* amorphous SiO2 with 4.1 OH per nm², surface O atom (bonded to Si, and to Si of the adsorbate; 0.4 Å below the adsorbate-free surface's top heavy atom) beside the adsorbed product of the step O-H* + SiMe3(OEt) → O-SiMe2(OEt)* + CH4, coverage 0.69 per nm²: r²SCAN+rVV10 (remark: one small patch, and a learned potential made the glass; the surface is metastable, as it has a lower form; the product may have lower forms) length of the O–Si bond 1.60 Å, O–Si(ads) bond length 1.65 Å